Task: estimate the mBJ result for cristobalite-type BPO$_{4}$.
Answer: theoretical E$_{gap}$ 10.19 eV

Q: What does PBEsol give for BaCl$_{2}$ [Pnma] (-1.5% equibiaxial strain in (100))?
A: The theoretical minimum direct band gap is 4.763 eV.

Task: estimate the PBE result for TaTiSi$_{2}$ [Cmmm].
Answer: ΔE$_{f}$ -0.37 eV per atom

Task: estimate the PBEsol result for diamond (C) (uniaxial strain ε = -1% along [110]) (remark: without LO-TO splitting).
Answer: ω$_{max}$(Γ) 1331 cm⁻¹
As measured, unstrained C (diamond, Fd-3m) has a highest zone-centre phonon of 1332 cm⁻¹ (single crystal, T2g, Raman).

Q: What does WC give for TiSiO$_{4}$ [Cmmm]?
A: The direction-averaged hole mass m$_{h}$ (harmonic mean) is 1.796 m₀.

Q: What does PBEsol give for YScGaN3 [P3m1]?
A: The θ$_{D}$ from the mean sound velocity is 558.3 K.

Q: What does PBE give for MnFeCo2Ni4 [Pmm2] (-1% uniaxial strain along [100])?
A: The total magnetic moment per atom is 1.41 μB per atom.

Q: What does PBEsol give for Sn2SO3 [R-3m]?
A: The direction-averaged hole mass m$_{h}$ (harmonic mean) is 1.643 m₀.

Q: What does MS2 give for SnGe3Te4 [Cm] (-1.5% biaxial strain in the (001) plane, other dimensions held)?
A: The direction-averaged hole mass m$_{h}$ (harmonic mean) is 0.161 m₀.

Task: estimate the r2SCAN result for SrPdGa$_{3}$ [Cmcm].
Answer: cell volume per atom 20.1 Å^3/atom

Q: What does PET-OMat-S+D3(BJ) (machine-learned potential) give for BaLaBiCl$_{8}$ [C2]?
A: The cell volume per atom is 26.1 Å^3/atom.

Task: estimate the MACE-MPA-0 (machine-learned potential) result for HfNb$_{3}$Al$_{2}$C$_{2}$ [P3m1].
Answer: cell volume per atom 15.3 Å^3/atom